Computed values

r²SCAN gives BiNbO$_{5}$ (space group Cc) a bulk modulus B of 108 GPa. r²SCAN predicts that MgZn$_{2}$In$_{3}$Al$_{4}$SnSbN$_{12}$ (space group P1) has a bulk modulus B of 163 GPa. r²SCAN predicts that CsTeOF$_{5}$ (space group P1) has a cell volume per atom of 18.2 Å³ per atom. r²SCAN predicts that the (112) surface of MnPd$_{2}$Zn (space group I4/mmm) has a molecular H$_{2}$S adsorption energy (DFT, r2SCAN) of -0.49 eV. r²SCAN predicts that Zr$_{4}$Ta$_{9}$CuC$_{11}$ (space group P1) (no spin) has an enthalpy of formation of -0.71 eV per atom. HSE06 gives GaCr$_{3}$O$_{6}$ (space group I4$_{1}$/amd) a cell volume per atom of 10.6 Å³ per atom. r²SCAN predicts that Y$_{11}$Al$_{2}$Ge$_{8}$ (space group I4/mmm) has a crystal density of 5.41 g/cm3, a formation energy with respect to competing phases of 20 meV atom⁻¹, a cohesive energy (E$_{coh}$) of 4.90 eV per atom and a density of states at the Fermi level of 0.37 per eV per atom. r²SCAN gives Ta6V13WS38 (space group P-3) (remark: the magnetic order is undecided) a largest site-resolved magnetic moment of 1.78 μB, a net magnetization of 0.16 T and a spin polarization ratio at the Fermi energy (absolute value) of 94 %. r²SCAN gives CaCoN (space group P4$_{2}$/mmc) a calculated band gap E$_{g}$ of 0.19 eV. r²SCAN+rVV10 predicts that Tl$_{3}$Si$_{26}$ (space group R3m) has an enthalpy of formation of 0.04 eV per atom. r²SCAN predicts that ordered Ta$_{0.5}$Nb$_{0.5}$C (space group R-3m) has a magnetization M of 0.00 μ_B/atom. r²SCAN predicts that Mg$_{24}$Pt$_{16}$Zn$_{9}$ (space group R3m) has a crystal density of 8.55 g/cm3, a formation energy with respect to competing phases of 26 meV atom⁻¹, a cohesive energy (E$_{coh}$) of 3.64 eV per atom and a density of states at the Fermi level of 0.30 per eV per atom.